Formula, Space group, Theory, Remark, Highest zone-center phonon [cm⁻¹]
PdAgC2, "R-3m, #166", HSE, without LO-TO splitting, 687